First-principles data

The (001) surface of Tc [Fm-3m] (7.7 Å film) was studied in DFT (LDA), where its calculated band gap equals 0.00 eV. Experiment gives bulk Tc (hcp, P63/mmc) a band gap of 0 eV (a metal, no gap).